cubic perovskite CsCaBr3 in Pm-3m, +1% uniaxial strain along [001] by PBEsol (remark: without LO-TO splitting) -> highest zone-center phonon frequency 209 cm-1
Zr2Sn2PtS10 in P-3m1, under 0.5 GPa pressure by HSE06+D3(BJ) -> volume 20 Å³/atom
TaTi3Si4 in Pmm2 by r²SCAN -> density 6.027 g/cm³, mean distance to the nearest neighbour 2.659 Å, lattice constant a 2.891 Å, lattice constant b 8.352 Å, lattice constant c 4.985 Å, mean distance from the Ta site to its 12 nearest neighbours 2.789 Å
KCO2H in Cmcm by vdW-DF-cx -> calculated band gap 4.3 eV
CrIr3 in Pm-3m by r2SCAN+SOC -> net magnetic moment 0.4 μB/atom
Li4ZnN2 in R-3m by PBEsol -> elastic constant C13 27.34 GPa, elastic constant C33 229.5 GPa, elastic constant C44 38.96 GPa, Poisson's ratio (Hill average) 0.224, longitudinal speed of sound in a polycrystal 6.794 km/s, transverse speed of sound in a polycrystal 4.051 km/s
LaCu2InO4 in P-3m1, biaxially strained by +1.5% in the (0001) plane by OFR2 -> calculated smallest direct gap 0.569 eV
KMg4SbBi2 in P4/mmm, +2.4% axial strain in the [001] direction by HSE06 -> lowest optical phonon at the zone centre (negative if imaginary) 41.26 cm⁻¹